First-principles data

formula  symmetry  system  method  remark  result
aluminium nitride  -  point defect Pt_Al, spin magnetic moments of 2 and 1 μB in charge states -1 and -2, respectively  HISS  such values missed their lab check  vertical emission energy for radiative capture of an electron by the defect in charge state -1 1.69 eV; vertical photoionization energy for electron emission from charge state -2 3.35 eV; vertical emission energy for recombination of a valence band hole with the defect in charge state -2 3.27 eV; vertical excitation energy from the VBM to the defect level, initial charge state -1 4.93 eV
baddeleyite (zirconium(IV) oxide)  -  point defect As_O, on O bonded to 3 Zr at 2.09 Å on average, magnetization 1 μB per cell at charge +6 and 0 μB per cell at charge +5, not the lowest-energy form at charge +6  DFT-r2SCAN  it has rearranged away from the named sites; one charge is never the lowest (negative U); an unsure charge correction; one charge would lose its carrier to a band; such energies were too low in their lab check  vertical emission energy for radiative capture of an electron by the defect in charge state +6 3.66 eV
HfZrO4  Pc  Si on Hf's site next to a vacancy of O, on the O site with 2 Hf + 1 Zr neighbours at a mean 2.11 Å, net spin 1 μB at charge +1 and 0 μB at charge 0, in a metastable form at charge +1  DFT-r2SCAN  it has rearranged away from the named sites; one charge is never the lowest (negative U); the host also self-traps holes; such energies were too low in their lab check  vertical emission energy for recombination of a valence band hole with the defect in charge state 0 0.70 eV; vertical excitation energy from the VBM to the defect level, initial charge state +1 3.42 eV
carbon  Fd-3m  point defect In_C, spin magnetic moments of 2 and 1 μB in charge states +1 and 0, respectively  DFT-HSE06  such energies were too low in their lab check  vertical emission energy for radiative capture of an electron by the defect in charge state +1 4.39 eV; vertical excitation energy from the VBM to the defect level, initial charge state +1 0.90 eV
diamond cubic Si  Fd-3m  Sb on Si's site next to Zn on Si's site, net spin 1 μB at charge 0 and 0 μB at charge -1  HISS  such values missed their lab check  vertical emission energy for radiative capture of an electron by the defect in charge state 0 0.77 eV; vertical photoionization energy for electron emission from charge state -1 1.13 eV; vertical emission energy for recombination of a valence band hole with the defect in charge state -1 0.29 eV; vertical excitation energy from the VBM to the defect level, initial charge state 0 0.64 eV
baddeleyite-type hafnium(IV) oxide  -  Ta_Hf-H_i, spin magnetic moments of 0 and 1 μB in charge states 0 and -1, respectively  HISS  the host also self-traps holes; such values missed their lab check  vertical emission energy for recombination of a valence band hole with the defect in charge state -1 4.57 eV; vertical excitation energy from the VBM to the defect level, initial charge state 0 6.52 eV
rutile titanium(IV) oxide  -  point defect Re_Ti, spin magnetic moments of 2 and 3 μB in charge states +1 and 0, respectively, metastable in charge state +1  DFT-HSE06  depends on the cell's size; the host also self-traps holes; such energies were too low in their lab check  vertical emission energy for recombination of a valence band hole with the defect in charge state 0 1.48 eV; vertical excitation energy from the VBM to the defect level, initial charge state +1 3.14 eV
sapphire (aluminum(III) oxide)  -  point defect Mo_Al, spin magnetic moments of 3 and 2 μB in charge states 0 and -1, respectively  HISS  a lower electronic state was found; such values missed their lab check  vertical emission energy for radiative capture of an electron by the defect in charge state 0 0.91 eV; vertical photoionization energy for electron emission from charge state -1 3.36 eV; vertical emission energy for recombination of a valence band hole with the defect in charge state -1 6.08 eV; vertical excitation energy from the VBM to the defect level, initial charge state 0 8.54 eV
alpha-quartz germanium(IV) oxide  -  point defect V_O, spin magnetic moments of 1 and 0 μB in charge states +1 and 0, respectively, metastable in charge state 0  DFT-HSE06  one charge is never the lowest (negative U); such energies were too low in their lab check  vertical emission energy for radiative capture of an electron by the defect in charge state +1 0.61 eV; vertical photoionization energy for electron emission from charge state 0 3.27 eV; vertical emission energy for recombination of a valence band hole with the defect in charge state 0 2.32 eV; vertical excitation energy from the VBM to the defect level, initial charge state +1 4.97 eV
gallium monoarsenide  -  Sn_Ga-V_Ga, spin magnetic moments of 1 and 0 μB in charge states -1 and -2, respectively  DD-r²SCAN  such values missed their lab check  vertical emission energy for radiative capture of an electron by the defect in charge state -1 0.60 eV; vertical excitation energy from the VBM to the defect level, initial charge state -1 0.75 eV
indium monophosphide  -  point defect In_P, spin magnetic moments of 3 and 2 μB in charge states +1 and 0, respectively  HISS  such values missed their lab check  vertical emission energy for radiative capture of an electron by the defect in charge state +1 0.60 eV; vertical photoionization energy for electron emission from charge state 0 1.17 eV; vertical emission energy for recombination of a valence band hole with the defect in charge state 0 0.56 eV; vertical excitation energy from the VBM to the defect level, initial charge state +1 1.13 eV
A-type lanthanum sesquioxide  -  point defect Cr_La, spin magnetic moments of 2 and 3 μB in charge states +1 and 0, respectively  DD-r²SCAN  such values missed their lab check  vertical emission energy for radiative capture of an electron by the defect in charge state +1 1.22 eV; vertical photoionization energy for electron emission from charge state 0 4.62 eV
4H-SiC  P63mc  C on Si's site next to a vacancy of Si, on the hexagonal site of Si and the quasi-cubic site of Si, net spin 0 μB at charge 0 and 1 μB at charge -1, in a metastable form at charge -1  DFT-HSE06  the spin is unsure; may be a broken-symmetry spin state; such energies were too low in their lab check  vertical emission energy for radiative capture of an electron by the defect in charge state 0 1.27 eV; vertical photoionization energy for electron emission from charge state -1 1.89 eV; vertical emission energy for recombination of a valence band hole with the defect in charge state -1 1.25 eV; vertical excitation energy from the VBM to the defect level, initial charge state 0 1.87 eV
zinc-blende GaP  F-43m  Ir on Ga's site, net spin 3 μB at charge -1 and 2 μB at charge -2  HISS  the spin is unsure; such values missed their lab check  vertical emission energy for radiative capture of an electron by the defect in charge state -1 0.19 eV; vertical photoionization energy for electron emission from charge state -2 0.62 eV; vertical emission energy for recombination of a valence band hole with the defect in charge state -2 1.92 eV; vertical excitation energy from the VBM to the defect level, initial charge state -1 2.35 eV
rutile SnO2  P42/mnm  Ca on Sn's site, net spin 2 μB at charge +2 and 3 μB at charge +1, in a metastable form at charge +2  DFT-HSE06  may be a broken-symmetry spin state; the spin is unsure; one charge would lose its carrier to a band; such energies were too low in their lab check  vertical emission energy for radiative capture of an electron by the defect in charge state +2 1.80 eV; vertical excitation energy from the VBM to the defect level, initial charge state +2 1.06 eV
wurtzite GaN  P63mc  interstitial Ta, net spin 1 μB at charge +4 and 0 μB at charge +3, in a metastable form at charge +3  DFT-r2SCAN  the same atoms are lower as another defect; such energies were too low in their lab check  vertical emission energy for radiative capture of an electron by the defect in charge state +4 0.67 eV; vertical excitation energy from the VBM to the defect level, initial charge state +4 1.69 eV
α-quartz silicon(IV) oxide  P3221  Al_Si-Ge_Si, spin magnetic moments of 2 and 1 μB in charge states +1 and 0, respectively, metastable in charge state +1  HISS  the pair isn't bound at some charges; such values missed their lab check  vertical emission energy for radiative capture of an electron by the defect in charge state +1 6.80 eV; vertical excitation energy from the VBM to the defect level, initial charge state +1 2.17 eV
cubic diindium trioxide  -  V_In-V_O, In site in a shell of 6 O, mean radius 2.19 Å, charge states 0 and -1 with net moments of 1 μB and 0 μB respectively  DFT-HSE06  one charge is never the lowest (negative U); the host also self-traps holes; such energies were too low in their lab check  vertical emission energy for recombination of a valence band hole with the defect in charge state -1 0.42 eV; vertical excitation energy from the VBM to the defect level, initial charge state 0 2.58 eV
β-Ga2O3  C2/m  Ca on Ga's site next to a vacancy of Ga, on the Ga site with 4 O neighbours at a mean 1.84 Å and the Ga site with 6 O neighbours at a mean 2.00 Å, net spin 1 μB at charge -1 and 0 μB at charge -2  DFT-HSE06  one charge is never the lowest (negative U); the host also self-traps holes; such energies were too low in their lab check  vertical emission energy for recombination of a valence band hole with the defect in charge state -2 0.91 eV; vertical excitation energy from the VBM to the defect level, initial charge state -1 4.19 eV
hafnium(IV) silicate  I41/amd  point defect Ni_Hf, spin magnetic moments of 2 and 3 μB in charge states 0 and -1, respectively  DFT-HSE06  such energies were too low in their lab check  vertical emission energy for radiative capture of an electron by the defect in charge state 0 1.00 eV; vertical excitation energy from the VBM to the defect level, initial charge state 0 6.25 eV
beta-Si3N4  P63/m  Al on Si's site next to a vacancy of N, on the N site with 3 Si neighbours at a mean 1.74 Å, net spin 1 μB at charge -1 and 0 μB at charge -2  DFT-HSE06  the pair isn't bound at some charges; such energies were too low in their lab check  vertical emission energy for radiative capture of an electron by the defect in charge state -1 0.98 eV; vertical photoionization energy for electron emission from charge state -2 2.76 eV; vertical emission energy for recombination of a valence band hole with the defect in charge state -2 3.01 eV; vertical excitation energy from the VBM to the defect level, initial charge state -1 4.79 eV
magnesium monoxide  -  point defect Co_Mg, spin magnetic moments of 2 and 3 μB in charge states +1 and 0, respectively, metastable in charge state +1  DD-r²SCAN  a lower electronic state was found; such values missed their lab check  vertical emission energy for radiative capture of an electron by the defect in charge state +1 5.01 eV; vertical photoionization energy for electron emission from charge state 0 8.06 eV; vertical emission energy for recombination of a valence band hole with the defect in charge state 0 0.57 eV; vertical excitation energy from the VBM to the defect level, initial charge state +1 3.61 eV
zinc-blende CdTe  F-43m  Ge on Cd's site, net spin 0 μB at charge +2 and 1 μB at charge +1  DD-r²SCAN  such values missed their lab check  vertical emission energy for radiative capture of an electron by the defect in charge state +2 0.80 eV; vertical photoionization energy for electron emission from charge state +1 1.58 eV; vertical emission energy for recombination of a valence band hole with the defect in charge state +1 0.22 eV; vertical excitation energy from the VBM to the defect level, initial charge state +2 1.00 eV
hexagonal boron nitride  -  point defect B_N, spin magnetic moments of 0 and 1 μB in charge states 0 and -1, respectively  DD-r²SCAN  such values missed their lab check  vertical emission energy for radiative capture of an electron by the defect in charge state 0 2.42 eV; vertical photoionization energy for electron emission from charge state -1 3.22 eV; vertical emission energy for recombination of a valence band hole with the defect in charge state -1 3.52 eV; vertical excitation energy from the VBM to the defect level, initial charge state 0 4.32 eV